Simulation summary

| crystal | functional | remark | electron barrier height [eV] | hole barrier height [eV] |
|---|---|---|---|---|
| monolayer TiS3 on TiN(100) | r2SCAN+rVV10 with HSE06 band edges | this method failed a lab check: a barrier's change between two contacts, against spectra | 0.0632 | 1.05 |
| Fm-3m Pt(100) on I4/mmm SnF4(001) | r2SCAN+rVV10 with HSE06 band edges | this method failed a lab check: a barrier's change between two metals on one substrate | 0.0951 | 5.45 |
| BAs(001)/Re interface | r2SCAN with HSE06 band edges | this method failed a lab check: a barrier's change between two contacts on one III–V crystal; this method failed a lab check: a barrier's change between two nitrides or other such compounds on Si or Ge | 1.20 | 0.559 |
| WC on InAs(110) | r2SCAN with HSE06 band edges | this method failed a lab check: a barrier's change between two contacts on one III–V crystal; this method failed a lab check: a barrier's change between two nitrides or other such compounds on Si or Ge | -0.632 | 0.881 |
| P6/mmm ScB2(11-20) on Fm-3m MgS(100) | r2SCAN+rVV10 with HSE06 band edges | this method failed a lab check: a barrier's change between two metals on one substrate | 1.78 | 2.06 |
| tetragonal BaO2(001) contacted by cubic TiN(100) | r2SCAN+rVV10 with HSE06 band edges | this method failed a lab check: a barrier's change between two metals on one substrate | 1.17 | 2.69 |
| Fm-3m Al(110) on Fm-3m Li2S(111) | r2SCAN+rVV10 with HSE06 band edges | this method failed a lab check: a barrier's change between two metals on one substrate | 1.99 | 2.34 |
| rhombohedral NaTmS2(0001) contacted by rhombohedral PtTe(0001) | r2SCAN+rVV10 with HSE06 band edges | this method failed a lab check: a barrier's change between two metals on one substrate; 4f levels left out | 2.81 | 0.359 |
| 1L-SnSe contacted by TiN(100) | r2SCAN+rVV10 with HSE06 band edges | the sheet didn't stay whole; this method failed a lab check: a barrier's change between two contacts, against spectra | 0.0389 | 1.51 |
| Si(111)/Y3Ge5 interface | r2SCAN with HSE06 band edges | - | 0.162 | 0.957 |
| cubic SrO(100) contacted by C15 YNi2(111), lattice match 2 | r2SCAN+rVV10 with HSE06 band edges | this method failed a lab check: a barrier's change between two metals on one substrate | 0.764 | 4.01 |
| hexagonal BN(0001) contacted by fcc Co(111), lattice match 2 | r2SCAN+rVV10 with HSE06 band edges | this method failed a lab check: a barrier's change between two metals on one substrate | 2.73 | 2.79 |